Calculated properties

Crystal, Space group, Case, Method, Formation energy [eV per atom]
monoclinic F12 In3 Li1 Tl2, C2, -, r2SCAN+rVV10, -2.7
CoIrGa2, Fm-3m, no spin, r2SCAN meta-GGA, -0.3
cubic As1 Nb1 Os1, F-43m, -, r2SCAN meta-GGA, -0.4
rhombohedral ordered Sr0.5Ca0.5O, R-3m, -, r2SCAN meta-GGA, -3.1
hexagonal C1 Sc2 Se1, P6_3/mmc, -, r2SCAN meta-GGA, -1.4
Mg3Al2O3N2, R3m, -, HSE06+D3, -2.3
trigonal As1 Ga1 Te1 Zn1, P-3m1, -, r2SCAN+rVV10, -0.2
triclinic Ge2 N8 Si1 Ti1 Zn4, P1, -, r2SCAN meta-GGA, -0.7